Calculated properties

Crystal & Case & Method & Remark & Result \\
\hline
bare Cu(111) & reaction Ru(tmm)(CO)3 → Ru(tmm)(CO)2* + CO* (Ru(tmm)(CO)3 = tricarbonyl(trimethylenemethane)ruthenium) at a full inhibitor layer of pivalic acid (bound by tBuCOOH → C5H9O2* + ½ H2; 3.4 per nm²), 1.48 nm² cell & r²SCAN+rVV10 & an unconfirmed saddle; the inhibitors move aside, over an unknown barrier & reacting Ru-C distance at the transition state 2.80 Å; reacting Ru-Cu distance at the transition state 2.59 Å; reacting C-Cu distance at the transition state 1.94 Å \\
bare TiN(100) surface & reaction Ru(C6H6)(chd) → Ru(chd)* + C6H6* (Ru(C6H6)(chd) = (benzene)(1,3-cyclohexadiene)ruthenium) at a full inhibitor layer of bis(dimethylamino)dimethylsilane (bound by SiMe2(NMe2)2 → SiC4H12N* + C2H6N*; 1.1 per nm²), simulation cell cross-section 1.78 nm² & r²SCAN+rVV10 & an unconfirmed saddle & reacting Ru-C distance at the transition state (shortest of 6) 2.64 Å; reacting Ru-C distance at the transition state (longest of 6) 4.37 Å; reacting Ru-N distance at the transition state 2.31 Å; reacting C-Ti distance at the transition state 3.14 Å \\
clean Ru(0001) & reaction Ru(tmm)(CO)3 → Ru(tmm)(CO)2* + CO* (Ru(tmm)(CO)3 = tricarbonyl(trimethylenemethane)ruthenium) at a full inhibitor layer of pyridine (bound by pyridine → pyridine*; 2.5 per nm²), simulation cell cross-section 1.57 nm² & r²SCAN+rVV10 & the inhibitors move aside, over an unknown barrier & reacting Ru-C distance at the transition state (shorter of two) 2.49 Å; reacting Ru-C distance at the transition state (longer of two) 3.70 Å; reacting Ru-Ru distance at the transition state 2.71 Å \\